[a mean-field microkinetic model on optB88-vdW//rev-vdW-DF2 (worse than guessing on published processes)] thermal ALD of iridium films on the Ir(111) substrate by sequential exposures to [Ir(acac)3] and O₂, doses: 10 Pa for 2 s then 100 Pa for 10 s, with 5 s purges, acac: acetylacetonate (remark: this model missed its lab check; the model has no sink for the precursor's carbon, so any that stays limits growth; no growth of Ir, with solid C favoured; that may be false, as this functional puts deposition too far uphill): net Ir gain per ALD cycle at a substrate temperature of 100 °C = 0.00 atoms/nm²